Calculated properties

crystal  space group  system  theory  remark  result
hydrolytic splitting of the Ge–Ge bond of the Ge model cluster Ge(GeH3)3-GeH3 in water with the help of NH3  -  reactants plus 3 explicit H2O, etchant conc. 1 M, direct non-adduct route  PBE0-D3(BJ)/SMD//B3LYP-D4  this method missed its lab check  free energy of the pre-reaction complex with respect to the isolated reactants at 25 °C 22.8 kJ mol⁻¹; free energy of the first TS referenced to the isolated reactants, Ge-O forming, Ge-Ge breaking, 2 H transferred, T = 25 °C 132.0 kJ mol⁻¹; free energy at 25 °C of the bond-cleaved intermediate with a new group on the centre, relative to the isolated reactants 126.7 kJ mol⁻¹; ΔG of TS2 vs. separated reactants (H transfer, 25 °C) 140.7 kJ mol⁻¹; ΔG(separated reactants → product complex) at 25 °C 65.0 kJ mol⁻¹
amorphous In2O3  -  O atom (neighbours In at 2.11 Å (which has 6 O), In at 2.21 Å (5 O), In at 2.29 Å (5 O), In at 2.38 Å (4 O); 2.97 Å from the defect) at an O vacancy holding one H (charge -1; as H on metal; the missing O was bonded to 4 In; nearest metals In at 1.9 Å, In at 2.2 Å, In at 2.4 Å, In at 2.4 Å and In at 3.4 Å)  r²SCAN  such values missed their lab check; a learned potential made the glass; it may ionize in a larger cell; metals trap two of the electrons, and in HSE06 such forms are almost never as stable as charge +1; includes a lasting rearrangement of the glass  C_Q (e²qQ/h) of ¹⁷O 1.95 MHz; asymmetry parameter of the nuclear quadrupole interaction 0.40
B-O bond-breaking reaction of water with the borosilicate glass model B(OH)2-OSi(OH)3 in aqueous solution  -  +6 explicit H2O, pure H2O, associative  PBE0-D3(BJ)/SMD//B3LYP-D4  this method missed its lab check  free energy of the pre-reaction complex with respect to the isolated reactants at 25 °C 0.4 kJ mol⁻¹; ΔG_TS1 relative to the sum of the isolated reactants (B–O bond making, T = 25 °C) 33.5 kJ mol⁻¹; ΔG of the first intermediate (adduct) vs. separated reactants at 25 °C 22.9 kJ mol⁻¹; relative Gibbs energy of the adduct INT2 (25 °C, separated reactants as zero) 23.2 kJ mol⁻¹; ΔG(TS3, H transfer) vs. separated reactants at 25 °C 35.4 kJ mol⁻¹; Gibbs free energy of the third intermediate (adduct) relative to the separated reactants at 25 °C 35.7 kJ mol⁻¹
amorphous Ga-Zn oxide (Ga:Zn = 2:1)  -  Ga atom (bonded to 4 O; 3.88 Å from the defect) at interstitial H (charge +1; as a hydroxyl; nearest metals Ga at 2.3 Å, Ga at 2.6 Å, Ga at 2.7 Å, Ga at 3.1 Å and Ga at 3.3 Å)  HSE06 on r2SCAN geometries  such values missed their lab check; a learned potential made the glass; includes a lasting rearrangement of the glass  ⁷¹Ga quadrupole coupling constant (C_Q) 11.4 MHz
surface I-transfer reaction Al(N(CH3)2)2* + ZrI4* → Al(N(CH3)2)2I* + ZrI3* on ZrAl3(110) (D023 structure, Al-terminated)  -  -  harmonic transition-state theory on optB88-vdW//rev-vdW-DF2  the same calculation in rev-vdW-DF2 missed its lab check on barriers  log10(k_f/s⁻¹) at 200 °C, per site at unit coverages 7.2; log10(k_f/s⁻¹) at 300 °C, per site at unit coverages 8.1; log10(k_f/s⁻¹) at 400 °C, per site at unit coverages 8.7; log10 of the backward rate constant in site⁻¹ s⁻¹ at 300 °C and unit coverages 9.5
pristine (110) facet of Nb  -  ordered monolayer of the thiol C6H6S (R-SH → RS* + ½ H2, R = phenyl), molecular coverage 4.34 nm⁻², 2 per periodic cell  rev-vdW-DF2  this kind of calculation missed its lab check  ML thickness (top atom of uncoated substrate to top atom of film, leaving out H) 6.3 angstrom
otherwise bare GaSb(110)  -  reaction CH3* + H* → CH4(g) (recombinative desorption) at two top atoms that face each other across a trough (Ga-CH3 and Sb-H), 1.58 nm² slab cell  r2SCAN+rVV10  -  transition-state Bader charge of the reacting Ga atom 0.53 e; transition-state Bader charge of the reacting Sb atom -0.26 e; transition-state Bader charge of the reacting H atom 0.04 e; transition-state Bader charge of the reacting C atom -0.42 e
gallium zinc oxide (amorphous, 5 Ga per 1 Zn)  -  Ga atom (bonded to 5 O; 3.16 Å from the defect) at interstitial H (charge -1; as H on metal; nearest metals Ga at 1.6 Å, Ga at 2.7 Å, Ga at 3.2 Å, Ga at 3.2 Å and Zn at 3.4 Å)  HSE06 on r2SCAN geometries  such values missed their lab check; a learned potential made the glass; usually not the lowest form at this charge; includes a lasting rearrangement of the glass  ⁷¹Ga quadrupole coupling constant (C_Q) -16.2 MHz
amorphous In-Ga oxide (In:Ga = 1:5)  -  O atom (neighbours Ga at 1.86 Å (which has 4 O), Ga at 1.99 Å (4 O), In at 2.09 Å (6 O)), defect-free, quenched sample 3, 1 eV broadening, energy scale calibrated to ZnO's measured peak  LAK with a full core hole on r2SCAN geometries  not checked against measurements; a learned potential made the glass  O K-edge absorption cross section at the 1st of 3 peaks 0.99 Mb; cross section at the 2nd of 3 maxima in the O K-edge NEXAFS 0.75 Mb; maximum cross-section of the 3rd of 3 peaks in the O K-edge absorption spectrum 0.67 Mb
4H-SiC  P63mc  substitutional zinc impurity at the silicon site, at a hexagonal (h) Si lattice site, total spin moment 3 μB in the +1 charge state and 2 μB in the 0 charge state  DD-r2SCAN  the spin is unsure; from an extrapolated curve; such barriers missed their lab check, and real ones can be far lower  classical barrier for hole capture at charge state 0 (configuration-coordinate diagram) 0.00 eV
amorphous indium gallium zinc oxide with an atomic ratio of In:Ga:Zn = 3:2:1  -  O atom (bonded to 3 In and 1 Zn; 3.01 Å from the defect) at an O vacancy (charge 0; the missing O was bonded to 2 In, 1 Ga and 1 Zn; nearest metals Ga at 1.5 Å, In at 2.1 Å, In at 2.6 Å, Zn at 2.9 Å and Zn at 3.0 Å)  r²SCAN  not checked against measurements; a learned potential made the glass; with the core hole its sign may differ  initial-state ΔBE(O 1s) vs. the O mean in the defect-free film -0.07 eV; change in the atom's initial-state O 1s binding energy on introducing the defect -0.17 eV
Al on Si's site with added H near the interface of nitrided SiO2 on 4H-SiC(11-20)  -  2.1 Å into the 4H-SiC from interface 1  r²SCAN  one site in one model; its depth differs with its charge; not checked against measurements  passivation energy E_pass vs. H2 molecules at E_F = E_v + E_g/2 of 4H-SiC (exothermic if negative) -0.50 eV
H-covered InN(0001)-2×2 with N adatoms  -  reaction NH2(g) + H* → NH3(g) (abstraction by a radical) at a surface N adatom, 1.30 nm² cell  RPBE//r2SCAN+rVV10  r2SCAN+rVV10 missed its lab check on barriers; the surface has already gained unpaired spins  ΔE‡ (from the adsorbed state) 0.41 eV; effective energy barrier including the desorption step (largest climb from any state to any later state) 0.63 eV
monoclinic ZrO2  P21/c  Y on Zr's site, charge 0, spin 1/2, about C1 symmetry  DD-PBE0 on HSE06 geometries  a lower, rearranged state exists  total oxygen spin population 1.04 electrons; total yttrium spin population -0.01 electrons; total zirconium spin population -0.04 electrons
Al(CH3)2Cl adsorbate on Ni2Al3(10-11), Al-terminated  -  -  detailed balance with unit sticking on RPBE//rev-vdW-DF2  the same calculation in rev-vdW-DF2 missed its lab check on binding energies  log10(k_d/s⁻¹) for desorption at 200 °C 8.6; log10(k_d/s⁻¹) for desorption at 300 °C 10.2; log10(k_d/s⁻¹) for desorption at 400 °C 11.3
H-passivated Ge(110)  -  neutral Pb atom on Ge's site, 1.36 nm² slab cell  rev-vdW-DF2//r2SCAN+rVV10  r2SCAN+rVV10 missed its lab check  total-energy difference E_surface layer − E_6th layer 0.08 eV; subsurface segregation energy from layer 6 to layer 2, negative if favored -0.09 eV; segregation energy from the 6th to the 3rd atomic layer, negative if favorable -0.02 eV; segregation energy from layer 6 to layer 4, negative if favorable -0.01 eV
amorphous In-Zn oxide (In:Zn = 1:5)  -  O atom (neighbours Zn at 1.96 Å (which has 4 O), Zn at 2.03 Å (4 O), Zn at 2.03 Å (4 O), In at 2.16 Å (5 O)), defect-free, quenched sample 6, rearranged to a lower form, 1 eV broadening, energy scale calibrated to ZnO's measured peak  LAK with a full core hole on r2SCAN geometries  not checked against measurements; a learned potential made the glass  O K-edge absorption cross section at the 1st of 4 peaks 1.05 Mb; cross section at the 2nd of 4 maxima in the O K-edge NEXAFS 0.71 Mb; maximum cross-section of the 3rd of 4 peaks in the O K-edge absorption spectrum 0.65 Mb; O K-edge NEXAFS peak height (absolute cross section, 4th of 4 peaks) 0.48 Mb
Ta(NtBu)(NEt2)3 adsorbed on Si(111), with one Cl on each top Si atom  -  adsorbed without dissociation, 0.65/nm²  HSE06-D3//r2SCAN+rVV10  not checked against measurements; the gap nearly closes, so it's sensitive to the cell and method  electronic adsorption energy ΔE_ads, exothermic negative -0.87 eV
gaseous AlHEt2  -  name: diethylhydridoaluminium  G0W0@ωB97X-D3(BJ)//ωB97X-D3(BJ)  not checked against measurements  binding energy of occupied level 8 counted down from the HOMO, degenerate levels counted once 14.9 eV; binding energy of occupied level 9 counted down from the HOMO, degenerate levels counted once 15.1 eV; binding energy of occupied level 10 counted down from the HOMO, degenerate levels counted once 20.0 eV; binding energy of occupied level 11 counted down from the HOMO, degenerate levels counted once 23.8 eV
amorphous In-Ga-Zn oxide (In:Ga:Zn = 10:1:1)  -  O atom (bonded to 3 In and 1 Zn at 1.99 to 2.18 Å), defect-free, quenched sample 7  r2SCAN with semicore states  such values missed their lab check; a learned potential made the glass  C_Q (e²qQ/h) of ¹⁷O 1.51 MHz
Ge(100)-(2×1), with one H on each dimer atom  -  etch step (*Ge)2(*GeH)GeH + NF2(g) → (*Ge)2(*GeH)Ge• + NHF2(g) (NF2• taking H), 1.28 nm² cell  transition-state theory on r2SCAN+rVV10  this method missed its lab check on barriers; semilocal DFT tends to lower or remove radicals' barriers  log10 reaction rate (s⁻¹ per free site, from gas, 1 Torr, 25 °C) 0.4; log10 reaction rate (s⁻¹ per free site, from gas, 1 Torr, 250 °C) 1.4; log10 reaction rate (s⁻¹ per free site, from gas, 1 Torr, 600 °C) 2.1; log₁₀ of the surface reaction rate constant k (s⁻¹) from the adsorbed state at 25 °C 8.0; log₁₀ of the surface reaction rate constant k (s⁻¹) from the adsorbed state at 250 °C 9.6
ordered Hf0.5Zr0.5O2  Pc  lanthanum–carbon defect pair (La_Zr–C_O), polar orthorhombic phase, Hf and Zr in alternate (001) planes, charge -1, on the O site with 2 Hf at 2.13 to 2.25 Å and 2 Zr at 2.13 to 2.26 Å, atom: O with 1 Hf at 2.02 Å, 1 Zr at 2.06 Å and 1 La at 2.29 Å, 2.3 Å from the defect  r2SCAN ΔSCF  such values missed their lab check  ΔE_B(O 1s) relative to the same site in the perfect lattice -0.53 eV; ΔE_B(O 1s) relative to the perfect-crystal O site average -0.75 eV; initial-state contribution to the O 1s core-level shift relative to the same site in the perfect crystal -0.55 eV; final-state contribution to the O 1s core-level shift relative to the same site in the perfect crystal 0.02 eV
wurtzite AlN  P63mc  Li on Al's site next to O on N's site, charge 0, spin 1/2, about Cs symmetry, nucleus: Li with 3 N at 1.92 to 2.35 Å and 1 O at 2.03 Å, part of the defect, 2.35 Å from the atom with the most spin  DD-PBE0 on HSE06 geometries  the sign means little, as η is near 1  ⁷Li quadrupolar coupling constant C_Q -0.34 MHz
amorphous In-Ga-Zn oxide (In:Ga:Zn = 1:1:2)  -  O atom (bonded to 1 In, 1 Ga and 1 Zn; 3.34 Å from the defect) at an O vacancy (charge 0; the missing O was bonded to 2 In, 1 Ga and 1 Zn; nearest metals Ga at 1.6 Å, In at 1.9 Å, Zn at 2.3 Å, In at 2.7 Å and Ga at 3.0 Å)  r²SCAN  such values missed their lab check; a learned potential made the glass; includes a lasting rearrangement of the glass  C_Q (e²qQ/h) of ¹⁷O 5.60 MHz; asymmetry parameter of the nuclear quadrupole interaction 0.27